| formula | case | functional | remark | result |
|---|---|---|---|---|
| volume diffusion of magnesium in ruthenium | - | RPBE | the same calculation in r2SCAN missed its lab check | excess energy of Mg on a substitutional site over the most favorable Mg configuration there 0.00 eV; energy of the Mg_Ru–v_Ru pair above the most favourable Mg configuration there 2.38 eV |
| diffusion of Mg within the plane of the Σ3 (111)/[1-10] symmetric tilt GB of FCC Al | - | RPBE | the same calculation in r2SCAN missed its lab check | excess energy of Mg on a substitutional site over the most favorable Mg configuration there 0.00 eV; energy of the Mg_Al–v_Al pair above the most favourable Mg configuration there 0.55 eV |
| Mg diffusion along the coincidence interface of Cu(001) with TiN(001) | 13:9 supercell match, relative rotation 33.7°, with the strain (1.5% and 1.5%) applied to TiN | RPBE | the same calculation in r2SCAN missed its lab check; an idealized interface | excess energy of Mg on a substitutional site over the most favorable Mg configuration there 0.00 eV; energy of the Mg_Cu–v_Cu pair above the most favourable Mg configuration there 0.22 eV; energy difference between the Mg interstitial or interstitialcy and the most stable state of Mg there 0.18 eV |
| Mg diffusion along the coincidence interface of Cu(111) with Ru(0001) | matched at 13:12 surface cells, rotated by 16.1°, Ru strained by -2.7% and -2.7% | DFT-PBEsol | the same calculation in r2SCAN missed its lab check; an idealized interface | excess energy of Mg on a substitutional site over the most favorable Mg configuration there 0.00 eV; energy of the Mg_Cu–v_Cu pair above the most favourable Mg configuration there 0.74 eV |